Compound & Space group & Case & Theory & Phonon frequency at which cumulative κ$_{lat}$ reaches 50% of the total [cm-1] & Phonon frequency at which cumulative κ$_{lat}$ reaches 90% of the total [cm-1] \\
\hline
GaSiSe & R$\bar{3}$m & at 600 K & r2SCAN+rVV10 & 63 & 161 \\
KLuS$_{2}$ (potassium lutetium sulfide) & R$\bar{3}$m & at 300 K & r²SCAN & 62 & 123 \\